Simulation summary

According to TM, MgZrTeO₆ (P312) (ε_biax = +3% in the (112̄0) plane) has an energy relative to the unstrained cell of 10.59 meV/atom and a mean in-plane stress, positive in tension of 4.588 GPa.

According to BEEF-vdW, spinel zinc gallate (Fd3̄m) (uniaxial strain ∥ [110]: +1.5%) has an energy relative to the unstrained cell of 1.489 meV/atom and a uniaxial stress, positive in tension of 3.075 GPa.

At the r2SCAN+D3(BJ) level, CaCdAsH (P6₃mc) (+1.5% [112̄0] uniaxial strain, lateral dimensions fixed) shows an energy relative to the unstrained cell of 1.431 meV/atom and a uniaxial stress, positive in tension of 1.524 GPa.

According to LAK, α-PbO2-type germanium dioxide (Pbcn) (ε_biax = -1.5% in the (001) plane) has an energy relative to the unstrained cell of 7.394 meV/atom and a mean in-plane stress, positive in tension of -7.590 GPa.

According to MEAM (force field), PtNi (R3̄m) (+1% biaxial strain in (112̄0), no Poisson relaxation) has an energy relative to the unstrained cell of 4.080 meV/atom and a mean in-plane stress, positive in tension of 4.818 GPa.

At the PBEsol level, Ba3SrO4 (Pm-3m) (+4.5% shear strain between [110] and [001]) shows an energy relative to the unstrained cell of 4.745 meV/atom and a shear stress of 1.703 GPa.

According to PET-OMAD-S+D3(BJ) (machine-learned potential), ordered GaAs₀.₅Sb₀.₅ (P4̄m2) (ε_biax = +2.25% in the (001) plane) has an energy relative to the unstrained cell of 6.090 meV/atom and a mean in-plane stress, positive in tension of 1.728 GPa.

At the r2SCAN level, SrMg₂N₂ (P3̄m1) (uniaxial strain ∥ [11̄00]: +1.5%) shows an energy relative to the unstrained cell of 1.680 meV/atom and a uniaxial stress, positive in tension of 2.604 GPa.

At the r2SCAN+rVV10 level, silver zinc tin sulfide (Ag₂ZnSnS₄) (I4̄2m) (ε_biax = +1.5% in the (001) plane) shows an energy relative to the unstrained cell of 1.789 meV/atom and a mean in-plane stress, positive in tension of 0.837 GPa.

At the HSE06+D3(BJ) level, HfPtSe₃Te (P3m1) (ε_biax = +0.75% in the (0001) plane) shows an energy relative to the unstrained cell of 1.306 meV/atom and a mean in-plane stress, positive in tension of 1.198 GPa.

At the MACE-MPA-0 (machine-learned potential) level, cubic ReO3 (Pm-3m) (+1.5% uniaxial strain along [111]) shows an energy relative to the unstrained cell of 1.588 meV/atom and a uniaxial stress, positive in tension of 2.528 GPa.

According to r2SCAN, ordered Hf₀.₅Zr₀.₅Mn₂ (F4̄3m) (uniaxial strain ∥ [110]: +1%) (remark: doubtful) has an energy relative to the unstrained cell of -9.075 meV/atom and a uniaxial stress, positive in tension of -2.688 GPa.

At the r2SCAN level, YAgSn₂S₄ (P2/m) (+2% [001] uniaxial strain, lateral dimensions fixed) shows an energy relative to the unstrained cell of 3.311 meV/atom and a uniaxial stress, positive in tension of 2.258 GPa.

At the PBEsol level, K2NiF4-type dicalcium silicate (+1.5% [001]/[100] shear strain) shows an energy relative to the unstrained cell of 0.781 meV/atom and a shear stress of 1.587 GPa.

At the BEEF-vdW level, LiHfIrGe (F4̄3m) (+3% [001]/[110] shear strain) shows an energy relative to the unstrained cell of 4.268 meV/atom and a shear stress of 3.013 GPa.

At the PET-MAD-S 1.6 (machine-learned potential) level, Ti3AlC (Pm-3m) (+1.2% biaxial strain in the (001) plane) shows an energy relative to the unstrained cell of 3.577 meV/atom and a mean in-plane stress, positive in tension of 3.286 GPa.